PBEsol predicts that diffusion of the interstitial N along the coincidence interface of IrAl(110) with O-terminated α-quartz SiO2(0001) (matched at 10:6 surface cells, rotated by 0°, SiO2 strained by 1.4% and -0.6%) (remark: the same calculation in r2SCAN missed its lab check; an idealized interface) has a ΔE_seg (reference: same defect in bulk IrAl, negative = segregation favored) of -3.22 eV.